crystal  space group  system  functional  remark  result
reduced-density amorphous InGaZnO4 (ρ = 5.53 g cm⁻³)  -  In atom (neighbours O at 2.11, 2.14, 2.16, 2.26, 2.27 and 2.35 Å; nearest metal Zn at 3.00 Å; 5.82 Å from the defect) at an O vacancy holding one H (charge 0; as H on metal; the missing O was bonded to 1 Ga and 2 Zn; nearest metals Zn at 1.6 Å, Zn at 1.8 Å, Ga at 2.2 Å, Zn at 3.3 Å and Ga at 3.3 Å)  LAK on r2SCAN geometries  not checked against measurements; a learned potential made the glass; the isotropic part lacks core polarization; this form is never the stable one in HSE06  ¹¹⁵In hyperfine tensor average (Axx + Ayy + Azz)/3 38.7 MHz; smallest-magnitude eigenvalue of the In-115 hyperfine matrix 36.8 MHz; A_mid(¹¹⁵In) (hyperfine principal value of intermediate magnitude) 37.0 MHz; ¹¹⁵In A-tensor principal value (largest by absolute value) 42.3 MHz
2H-AlN  -  Mg-for-Al substitution complexed with a S-for-N substitution, charge +1, spin 1/2, about Cs symmetry, nucleus: N with 3 Al at 1.90 to 1.96 Å and 1 Mg at 2.12 Å, with the most spin  r2SCAN on HSE06 geometries  -  e²Qq/h (¹⁴N) 4.56 MHz; net unpaired spin inside the atomic Voronoi polyhedron 0.617 electrons
bare Ta(110)  -  ordered monolayer of the carboxylic acid C7H6O2 (R-COOH → RCOO* + ½ H2, R = phenyl), 5.21 molecules per nm², 2 per cell  rev-vdW-DF2  not checked against measurements; a carboxylate has bent over, and binds through its carbon too  SAM formation energy per molecule vs the unfunctionalized surface and gas-phase precursor (negative if exothermic) -3.15 eV; area-normalised energy of reaction between the uncoated substrate and the vapour (negative when exothermic) -16.4 eV/nm²
aqueous oxidation of the Ge-Ge bond of Ge(OGeH3)3-GeH3 (a cluster model of germanium under its native oxide) by H2O2  -  3 further explicit waters, etchant at 1 mol/L, multistep oxidation  r2SCAN-D4/SMD//B3LYP-D4  this method missed its lab check; the change with temperature is unreliable; ωB97M-V's barriers for Ge and SiGe are far above those from measured etch rates  log10 k (Eyring, per bond, k in s⁻¹, 80 °C, 1 M etchant) 0.2
amorphous mixed oxide of indium, gallium and zinc in the atomic proportions 1:4:1  -  O atom (bonded to 1 In and 2 Ga; 3.44 Å from the defect) at interstitial H (charge -1; as H on metal; nearest metals Ga at 1.6 Å, Ga at 2.1 Å, In at 3.1 Å, Ga at 3.3 Å and Ga at 3.4 Å)  LAK on r2SCAN geometries  such values missed their lab check; a learned potential made the glass; usually not the lowest form at this charge; includes a lasting rearrangement of the glass  ¹⁷O quadrupole coupling C_Q (eQV_zz/h) 4.81 MHz
PbZrO3  Pbam  Ru on Zr's site  DFT-HSE06  -  shortest Ru–O bond length, q = -4 1.93 Å; displacement of Ru from the lattice site in charge state -4 1.08 Å
Ge on Si's site near the interface of SiO2 on Si0.5Ge0.5(001) strained to Si  -  5.8 Å into the amorphous SiO2 from interface 1, at a site bonded to 4 O  DFT-HSE06  one site in one model  total spin magnetization in charge state 0 0.00 Bohr magnetons; nearest-neighbour distance of the Ge atom (Ge–O), q = 0 1.726 Å; IAO charge of the Ge atom, charge state 0 1.72 e
TiN  Fm-3m, #225  ordered alloy with B substituting for 1 of 8 N atoms, neutral Ti8N7B cell of symmetry Fm-3m, in tension along [100], other stresses relaxed  DFT-r2SCAN  -  elastic strain energy per atom under a tensile strain of 15% 195.1 meV per atom; elastic strain energy per atom under a tensile strain of 17.5% 239.5 meV per atom; elastic strain energy per atom under a tensile strain of 20% 282.7 meV per atom
unpassivated θ-TaN(0001), Ta-terminated  -  ordered monolayer of the carboxylic acid C13H26O2 (R-COOH → RCOO* + ½ H2, R = dodecyl), 3.84 molecules per nm², 2 per cell  r2SCAN+rVV10 on rev-vdW-DF2 geometries  this kind of calculation missed its lab check; such changes were mostly too negative; a carboxylate has bent over, and binds through its carbon too  WF shift vs. uncoated substrate -2.57 eV
HfZrO4  Pc  Co on Hf's site, polar orthorhombic phase, Hf and Zr in alternate (001) planes, charge +1, spin 1, about C1 symmetry, nucleus: O with 2 Hf at 2.01 to 2.23 Å and 1 Zr at 2.16 Å, 4.01 Å from the atom with the most spin  PBEsol on HSE06 geometries  a lower, rearranged state exists; the ground state is unsure; another electronic state than HSE06's  ¹⁷O isotropic hyperfine coupling constant -2.45 MHz; anisotropic part b of the ¹⁷O hyperfine interaction (A∥ = a_iso + 2b) -4.57 MHz; oxygen-17 quadrupole coupling constant (QCC) 1.47 MHz; net unpaired spin inside the atomic Voronoi polyhedron 0.056 electrons
α-cristobalite SiO2(101) surface with 4.9 single silanol groups per nm²  -  band of the Hf-O stretch of OH bonded to Hf (mixed with the motion of the slab's own bonds; Hf-O stretch of O bonded to Hf and Si; 2 modes per cell) at the reacting site after the step O-HfI3* + H2O → O-HfI2(OH)* + HI (earlier: HfI4 binds at O-H and loses I as HI), 1.6 nm² cell  DFT-PBEsol  not checked against measurements; the product may have lower forms; less sure, as it couples to atoms that were held; rough, from few k-points  infrared intensity per cell, sum of the two in-plane polarizations 150 km/mol
(Zn, La) co-substituted perovskite CaTiO3 (1 Zn on Ti sites and 2 La on Ca sites per 8 formula units)  -  lowest arrangement found, stress-free, space group P1, pseudocubic axes a ≤ b ≤ c  PBEsol on r2SCAN+rVV10 geometries  not checked against measurements  avg. Ca Born effective charge (BEC, aa component) 2.45 e; average Ca Born charge Z* parallel to b 2.62 e; mean Born effective charge Z*cc of Ca 2.48 e; avg. La Born effective charge (BEC, aa component) 4.28 e; average La Born charge Z* parallel to b 3.92 e; mean Born effective charge Z*cc of La 4.26 e
β-Si3N4  P63/m, #176  C-for-N substitution complexed with Si on the N site, charge +1, spin 1/2, on the N site with 3 Si at a mean 1.73 Å and the N site with 3 Si at a mean 1.73 Å, about C1 symmetry, nucleus: Si with 3 N at 1.71 to 1.72 Å and 1 Si at 2.21 Å, 2.21 Å from the atom with the most spin  PBEsol on HSE06 geometries  this charge is never the stable one; the isotropic part lacks core polarization  isotropic hyperfine interaction with the ²⁹Si nucleus -16.5 MHz; ²⁹Si dipolar hyperfine coupling T (A∥ = a_iso + 2T) -4.12 MHz
alpha-Al2O3  -  Y-for-Al substitution complexed with a Zr-for-Al substitution, charge 0, spin 1/2, about C3 symmetry, nucleus: Al with 6 O at 1.82 to 1.99 Å, 2.91 Å from the atom with the most spin, mean of 3 alike  DFT-HSE06  -  ²⁷Al CQ 3.63 MHz; η_EFG 0.50; net unpaired spin inside the atomic Voronoi polyhedron 0.002 electrons; integrated s spin density inside the atomic PAW sphere 0.001 electrons; d contribution to the site's PAW-sphere spin magnetisation 0.001 electrons
alpha-CaF2  -  Ga diffusing interstitially, path: the lowest for long-range travel, charge +1  DFT-PBEsol  a rival form or path lies close; not checked against measurements  migration volume ΔVm = ∂Em/∂P 10.7 Å³; rate of change of the diffusion barrier with equibiaxial tensile strain in the (001) plane, lowest value over orientations -114 meV/%; highest slope of migration energy vs. tensile biaxial strain in the (001) plane among hop orientations -64 meV/%; smallest signed change in migration barrier per unit tensile strain over all orientations, uniaxial stress along [110] -60 meV/%; (∂Em/∂ε)_max over orientations, uniaxial stress along [110], tension positive 22 meV/%
sinoite (Si2N2O)  -  B-for-Si substitution complexed with O on the N site, in its lowest form at each charge  HSEsol  the supercell may bias an open shell's anisotropy; not checked against measurements  change in formation energy per unit tensile biaxial strain in the (001) plane for charge state +1 with the Fermi level at the valence band maximum 118 meV/%; dE_f/dε (uniaxial stress ∥ [100], tensile ε > 0, q = +1, EF = E_VBM) 67 meV/%
reaction Si2H6* → SiH3SiH2* + H* on Si-terminated PtSi(011) (axes b < a < c) precovered with 3.8 CH2CHCH2 per nm²  -  1.58 nm² cell  rev-vdW-DF2  this method missed its lab check on clean surfaces' barriers; the saddle has no imaginary mode on a rigid slab; the barrier may be too low, as DFT didn't follow the whole path  activation barrier relative to the adsorbed reactant 0.58 eV; reverse activation barrier from the separately adsorbed products 1.15 eV; apparent activation barrier, referenced to the gas-phase reactant 0.20 eV
Mo  Im-3m, #229  substitutional Os on the Mo site at the 1/2⟨111⟩ 71° mixed dislocation, Burgers vector 1/2⟨111⟩, line along ⟨111⟩, glide plane (110), one defect per 8.1 Å of line  DFT-PBEsol  the same calculation in r2SCAN missed its lab check in other metals  dislocation binding energy Eb (Eb > 0 means attraction) 0.62 eV
non-crystalline Ga-Zn oxide of metal composition Ga:Zn = 2:1  -  O atom (neighbours Ga at 1.90 Å (which has 4 O), Ga at 1.94 Å (4 O), Zn at 2.00 Å (4 O); 1.95 Å from the defect) at an O vacancy (charge +2; the missing O was bonded to 2 Ga and 1 Zn; nearest metals Zn at 1.8 Å, Ga at 2.1 Å, Ga at 2.6 Å, Zn at 3.0 Å and Ga at 3.3 Å)  DFT-r2SCAN  such values missed their lab check; a learned potential made the glass  ¹⁷O quadrupole coupling C_Q (eQV_zz/h) 5.13 MHz; quadrupolar asymmetry 0.77
Co5 adsorbed on clean wurtzite ZnO(10-10)  -  lowest heaped or upright form  r2SCAN+rVV10  -  shortest Co-Co internuclear distance in the cluster 2.24 Å; shortest interatomic distance to O in the surface 1.97 Å; sum of the Bader charges of the cluster atoms 1.11 e; net Hirshfeld spin moment of the cluster 10.1 Bohr magnetons; adhesion energy from a single-point free-cluster reference at the supported geometry (positive if bound) 6.35 eV
pristine (100) face of ZrN  -  ordered monolayer of the phosphonic acid C6H7O3P (R-PO(OH)2 → RPO3H* + ½ H2, R = phenyl)  r2SCAN+rVV10 on rev-vdW-DF2 geometries  not checked against measurements; a small difference, which magnifies errors  reaction energy ΔEr per molecule inserted into the monolayer (from 3.18 to 3.82 molecules/nm², negative if downhill) -4.8 eV; reaction energy ΔEr per molecule inserted into the monolayer (from 3.82 to 4.77 molecules/nm², negative if downhill) -4.5 eV
amorphous mixed oxide of indium, gallium and zinc in the atomic proportions 2:1:3  -  O atom (bonded to 3 Zn; 4.00 Å from the defect) at an O vacancy with two H 3.6 and 3.9 Å away (charge +2; as one H on metal and a hydroxyl; the missing O was bonded to 1 In and 3 Zn; the metals nearest to the vacant site are Zn at 1.7 Å, Zn at 2.2 Å, Zn at 2.2 Å, In at 2.5 Å and Zn at 3.0 Å)  HSE06 on r2SCAN geometries  such values missed their lab check; a learned potential made the glass  ¹⁷O quadrupole coupling C_Q (eQV_zz/h) -2.08 MHz
interstitial hydrogen close to the interface of a-Al2O3 on 1L MoS2  -  0.4 Å into the monolayer MoS2 from interface 2, bonded to 1 O at charge +1, bonded to 1 Al at charge -1  HSE06+D3(BJ)  one site in one model; shallow levels aren't counted; its depth differs with its charge  energetically favoured charge state with the Fermi level at the valence-band maximum of single-layer MoS2 1 e; equilibrium charge state (EF at the 1L-MoS2 CBM) -1 e
GaF3(01-12) plus one GaF3 unit  -  reaction GaBr2* + F* + SiBr4(g) → GaBr3* + SiFBr3(g) at the added Ga atom (originally bonded to 6 F), 2.01 nm² cell  RPBE//r2SCAN+rVV10  not checked against measurements; a state may be metastable  ligand-uptake reaction energy -0.55 eV
monoclinic HfO2  P21/c  Cr on Hf's site, charge -1, 3 unpaired electrons, no free-carrier scattering, averaged over directions  PBEsol (partly with r2SCAN force constants) + T-matrix and Boltzmann transport  the same calculation in r2SCAN missed its lab check on dopants that give free carriers; the defect's scattering is probably a little low; leaves out scattering by the defect's spin or reorientation; the host's anharmonic force constants fit less well than usual  defect concentration nd that lowers κL by 10% at 300 K 1e+20 cm^-3
zinc blende ZnO doped with Al on 4.17% of cation sites, charge-compensated by cation vacancies on 2.08% of cation sites  -  stress-free, one quasi-random Zn45Al2O48 cell  DFT-r2SCAN  not checked against measurements  total energy difference with respect to the wurtzite phase 18.8 meV per formula unit
non-crystalline In-Ga oxide of metal composition In:Ga = 2:1  -  O atom (bonded to 2 In and 1 Ga at 1.82 to 2.19 Å), defect-free, quenched sample 4  HSE06 on r2SCAN geometries  such values missed their lab check; a learned potential made the glass  ¹⁷O quadrupole coupling C_Q (eQV_zz/h) 5.50 MHz
the reaction cod* → cyclo[CCH2CH2CHCHCH2CH2CH]* + H* on Rh(100)  -  cod: 1,5-cyclooctadiene  RPBE//rev-vdW-DF2  -  activation barrier relative to the adsorbed reactant 0.58 eV; apparent activation barrier, referenced to the gas-phase reactant 0.28 eV
gaseous LaH(NMe2)2  -  name: bis(dimethylamido)hydridolanthanum  B2GP-PLYP-D3(BJ)//ωB97X-D3(BJ)  not checked against measurements  vertical ionization potential 7.58 eV; adiabatic IE 6.87 eV; vertical electron affinity (VEA) 0.28 eV; EA_adiab 0.39 eV; VDE of the anion 0.51 eV
acac adsorbed on Al-terminated Ni2Al3(10-11)  -  acac: acetylacetonate  rev-vdW-DF2  -  shortest interfacial O–Al bond, adsorbate O to surface Al 1.82 Å; shortest interfacial C–Al bond, adsorbate C to surface Al 2.08 Å; max. C-C bond length (adsorbate) 1.52 Å; max. C-O bond length (adsorbate) 1.48 Å
wurtzite GaN  P63mc  Mn on Ga's site next to a vacancy of Ga, charge -2, spin 3/2, about Cs symmetry, nucleus: Mn with 4 N at 1.72 to 1.99 Å, part of the defect and with the most spin  DD-PBE0 on HSE06 geometries  not checked against measurements; may be spin-contaminated  ⁵⁵Mn quadrupole coupling constant CQ 70.1 MHz
rhombohedral BaTiO3  -  Mg-for-Ti substitution  DD-RSH-CAM  a further charge may be stable  highest stable charge state 1 e; minimum stable charge state -2 e